Calculated properties

A C atom (in C7H11HfN; bonded to H, 2 C and Hf; one of 5 alike) of the adsorbed product of the step O-H* + O-Hf(C5H5)(NMe2)2* → (O)2Hf(C5H5)(NMe2)* + HNMe2 (earlier: HfCp(NMe2)3 binds at O-H and loses NMe2 as HNMe2) on a-HfO2 functionalized with OH at 6.7 groups/nm² (coverage = 0.84/nm2) was studied in r2SCAN ΔSCF on r2SCAN+rVV10 geometries (remark: its lab check passed, but had no case like this; one small patch, and a learned potential made the glass; the product may have lower forms), where its core-level C 1s binding energy (from the vacuum level of the adsorbate-free surface, calibrated to one measured line) equals 289.17 eV.
A C atom (in a molecule with no bond to the surface; bonded to 3 H and N; one of 2 alike) of intact adsorbed Me2NNH2 on silanol-terminated SiO2 (α-cristobalite, (101) face) with 4.9 single ≡Si–OH sites per nm² (coverage = 0.61/nm2) was studied in PBEsol ΔSCF on r2SCAN+rVV10 geometries (remark: its lab check passed, but had no case like this), where its core-level C 1s binding energy (from the vacuum level of the adsorbate-free surface, calibrated to one measured line) equals 291.90 eV.